DFT results

Within HSE06 hybrid DFT, interstitial Al in trigonal Te (P3121) is found to have a shortest Al–Te separation, defect charge -1 of 2.56 Å.